Computed values

Compound & Space group & Case & Functional & Result \\
\hline
TiY$_2$SiO$_7$ & P2$_1$, monoclinic & - & r²SCAN & density 4.02 g/cm³; cohesive energy 6.95 eV/atom \\
AgBaO$_2$ & P4/mmm, tetragonal & - & GGA-PBEsol & density 7.07 g/cm³; states at Fermi level 0.15 per eV per atom \\
Rb$_3$Sb$_2$Br$_9$ & P$\bar{3}$m1, trigonal & - & r2SCAN+rVV10 & density 4.07 g/cm³; energy above competing phases 14 meV/atom; cohesive energy 2.80 eV/atom \\
HgCa$_2$ & Pnma, orthorhombic & - & r²SCAN & density 4.98 g/cm³; energy above competing phases -13 meV/atom; cohesive energy 1.99 eV/atom; states at Fermi level 0.81 per eV per atom \\
AgBaTeF & P4/nmm, tetragonal & - & r2SCAN+rVV10 & density 6.65 g/cm³; energy above competing phases -57 meV/atom; cohesive energy 4.41 eV/atom \\
NbCsB$_2$O$_6$ & Pmn2$_1$, orthorhombic & - & r2SCAN+rVV10 & density 3.94 g/cm³; energy above competing phases -12 meV/atom; cohesive energy 6.47 eV/atom \\
ReSc$_2$C$_2$N & P6$_3$/mmc, hexagonal & - & r²SCAN & density 8.00 g/cm³; energy above competing phases 9 meV/atom; cohesive energy 6.95 eV/atom; states at Fermi level 0.05 per eV per atom \\
ZrRb$_2$S$_2$Cl$_2$ & I4/mmm, tetragonal & - & r²SCAN & density 3.17 g/cm³; cohesive energy 4.23 eV/atom \\
CuHS & P$\bar{3}$m1, trigonal & - & r2SCAN+D4 & density 3.92 g/cm³; energy above competing phases 77 meV/atom \\
Ti2NbIn & P4/mmm & - & r²SCAN & density 6.96 g/cm³; cohesive energy 4.71 eV/atom; states at Fermi level 1.009 per eV per atom \\
Zr3TlC & Pm-3m & - & r²SCAN & density 8.52 g/cm³; energy above competing phases 69 meV/atom; cohesive energy 5.89 eV/atom; states at Fermi level 0.52 per eV per atom \\
AuLi$_2$Na$_2$ & P4/nmm, tetragonal & - & r²SCAN & density 3.36 g/cm³; energy above competing phases 74 meV/atom; cohesive energy 1.95 eV/atom; states at Fermi level 0.38 per eV per atom \\
Sc$_8$B$_2$C$_3$ & R$\bar{3}$m, rhombohedral & - & r²SCAN & density 3.23 g/cm³; energy above competing phases 34 meV/atom; cohesive energy 5.76 eV/atom; states at Fermi level 0.53 per eV per atom \\
BiTlCs$_2$ & Fm$\bar{3}$m, cubic & - & r2SCAN+rVV10 & density 6.27 g/cm³; energy above competing phases 227 meV/atom; cohesive energy 1.84 eV/atom \\
Fe$_2$CaP$_2$ & I4/mmm, tetragonal & NM calculation & r²SCAN & density 4.94 g/cm³; cohesive energy 4.37 eV/atom; states at Fermi level 0.338 per eV per atom \\
ilmenite-type VCuO$_3$ & R$\bar{3}$, rhombohedral & - & r²SCAN & density 5.47 g/cm³; cohesive energy 5.33 eV/atom \\